First-principles data

Within r2SCAN+rVV10, MgGaAlSiN4 (I-4, no. 82) is found to have a shear modulus μ of 115 GPa and a modulus of elasticity in tension of 290 GPa.